DFT results

r2SCAN+rVV10 predicts that orthorhombic RuNi₃Sb₃ in Cmcm, #63 has an energy of formation of -0.11 eV/atom. r2SCAN+U predicts that orthorhombic NiY₃O₆ in Pbam, #55 has an energy of formation of -3.13 eV/atom. r2SCAN+U gives orthorhombic Ti₂GeO₃ in Imm2, #44 an energy of formation of -2.46 eV/atom. r²SCAN predicts that Ti4Nb2Mn6Sn in R-3m has an energy of formation of -0.11 eV/atom. r²SCAN gives orthorhombic GaLiSi₂ in Imm2, #44 an energy of formation of -0.13 eV/atom. r²SCAN predicts that orthorhombic Cu₂RhTi₂Ge₂Si₂ in Pmmn, #59 has an energy of formation of -0.41 eV/atom. HSE predicts that monoclinic Y₂Ba₂S₅ in P2₁/m, #11 has an energy of formation of -2.33 eV/atom. r²SCAN gives CoSn-type iron monostannide an energy of formation of 0.07 eV/atom.